DFT results

| formula | case | method | remark | result |
|---|---|---|---|---|
| otherwise H-terminated Si(110) | loss peak (mostly the Si-H stretch of SiH bonded to three Si) in the infrared difference spectrum (after less before, reacting groups only, field normal to the surface, 20 cm-1 line width) of the step Cl* + H* → HCl(g) (at two bonded surface atoms (Si-Cl and Ge-H)), in-plane cell area of 1.3 nm² | r²SCAN+rVV10 | the product may have lower forms | harmonic wavenumber 2177 cm-1 |
| hydroxylated monoclinic HfO₂(001) (bridging OH density 7.6 nm⁻²) | band of the antisymmetric Hf-O stretch of O bonded to three Hf (mixed with the bend of OH bonded to three Hf; skeletal bend at Hf bonded to six O; the highest in wavenumber of 3 such; one mode per cell) at the reacting site after the step O-H* + HfCl4 → O-HfCl3* + HCl, in-plane cell area of 1.1 nm² | DFT (PBEsol) | such values missed their lab check in r2SCAN+rVV10; the product may have lower forms | harmonic wavenumber 613 cm-1 |
| NH₂/H-terminated AlN(101̄0) (one NH₂ on each surface Al, one H on each surface N) | band of the bend of NH bonded to three Al (the lower in wavenumber of 2 such; one mode per cell) at the reacting site before the step N-H* + Hf(NEtMe)4 → N-Hf(NEtMe)3* + HNEtMe, in-plane cell area of 0.9 nm² | rev-vdW-DF2 | - | harmonic wavenumber 943 cm-1 |
| gaseous SiF2I⁺ | singlet, cation of: difluoroiodosilyl radical | ωB97X-D3(BJ) | - | harmonic wavenumber (mode 1 of 6 in ascending order) 183 cm-1; harmonic wavenumber (mode 2 of 6 in ascending order) 255 cm-1; harmonic wavenumber (mode 3 of 6 in ascending order) 278 cm-1; harmonic wavenumber (mode 4 of 6 in ascending order) 452 cm-1; harmonic wavenumber (mode 5 of 6 in ascending order) 996 cm-1; harmonic wavenumber (mode 6 of 6 in ascending order) 1116 cm-1 |
| clean β-Si₃N₄(0001) surface | band of the twist of CH2 bonded to C and N (mixed with the wag of CH2 bonded to C and N; the higher in wavenumber of 2 such; 3 modes per cell) at the reacting site after the step Hf(NEtMe)4 → Hf(NEtMe)3* + NEtMe*, in-plane cell area of 1.5 nm² | DFT (PBEsol) | such values missed their lab check in r2SCAN+rVV10; the product may have lower forms | harmonic wavenumber (intensity-weighted mean) 1278 cm-1 |
| (101) surface of α-cristobalite SiO₂ with 4.9 Q³ silanols/nm² | band of the O-H stretch of weakly hydrogen-bonded OH bonded to Si (the lower in wavenumber of 2 such; one mode per cell) at the reacting site after the step O-H* + HfBr4 → O-HfBr3* + HBr, in-plane cell area of 1.6 nm² | rev-vdW-DF2 | such values missed their lab check in r2SCAN+rVV10; the product may have lower forms | harmonic wavenumber 3478 cm-1 |
| TiN(111), with a full layer of O in the places of the next N | band of the symmetric Ti-O stretch of O bonded to three Ti (mixed with the motion of the slab's own bonds; the 2nd highest in wavenumber of 3 such; 11 modes per cell), in-plane cell area of 0.9 nm² | r²SCAN+rVV10 | such values missed their lab check in r2SCAN+rVV10; an idealized termination | harmonic wavenumber (intensity-weighted mean) 547 cm-1 |
| hydroxylated (0001) surface of α-Al₂O₃ at a bridging OH coverage of 15.3 nm⁻² | gain peak (mostly the O-H stretch of weakly hydrogen-bonded OH bonded to two Al; the lower in wavenumber of 2 such) in the infrared difference spectrum (after less before, reacting groups only, field normal to the surface, 20 cm-1 line width) of the step O-H* + SiMe2(NMe2)2 → O-SiMe2(NMe2)* + HNMe2, in-plane cell area of 1.4 nm² | r²SCAN+rVV10 | such values missed their lab check in r2SCAN+rVV10; the product may have lower forms | harmonic wavenumber 3850 cm-1 |